Calculated properties

Task: estimate the HSE06-D3(BJ)//r2SCAN+rVV10 with a CCSD(T) cluster correction result for the reaction O-H* + GeF4 → O-GeF3* + HF (first ligand exchange) on (101)-oriented alpha-cristobalite SiO$_2$ with a silanol number of 4.9 OH/nm2 (all single silanols) (in-plane supercell area of 1.63 nm²) (remark: not checked against measurements).
Answer: reactant adsorption energy (negative if bound) -0.47 eV and final-state energy with the by-product desorbed, referenced to the isolated reactants -0.26 eV